N dangling bond (backed by two Si) with added OH near the interface of nitrided SiO2 on Si(001), 2.0 Å deep in a-SiO2, measured from interface 2 by DFT-HSE06 (remark: one site in one model) → integrated spin density in charge state 0 0.00 μB
V_As near the In0.5Al0.5As/In0.5Ga0.5As(001) interface, with the In0.5Al0.5As pseudomorphic, 8.1 Å into In0.5Al0.5As from interface no. 2, site having 2 Al and 2 In atoms as bonding partners by DFT-HSE06 (remark: one site in one model) → integrated spin density in charge state 0 1 μB, R_min(In-In) across the vacancy (charge 0) 3.05 angstrom, largest Hirshfeld atomic magnetic moment, on Al, in charge state 0 0.28 μB
Ga on Al's site near the interface of amorphous Al2O3 on amorphous In3GaZn2O8, 4.4 Å into the amorphous Al2O3 from interface 2, at a site bonded to 5 O by DFT-HSE06 (remark: one site in one model) → integrated spin density in charge state 0 0.00 μB, shortest bond distance from the Ga atom, to a neighbouring O, charge state 0 1.850 angstrom, IAO partial charge on Ga (charge state 0) 1.17 e
C dangling bond (backed by three C, a C on a Si site of the top layer) with added CH3 near the interface of SiO2 on the polar faces of 4H-SiC (model 4), in the 4H-SiC, 1.1 Å away from interface 1 with SiO2, Si face (0001) by DFT-HSE06 (remark: one site in one model; its depth differs with its charge) → integrated spin density in charge state 0 0.00 μB